Calculated properties

r2SCAN meta-GGA predicts that the A15 Zr3Sn(1 1 1) surface has a vacuum work function of 3.6 eV.
r2SCAN meta-GGA predicts that the V3Co2B4(1 7 0) surface in Immm has a vacuum work function of 4.6 eV.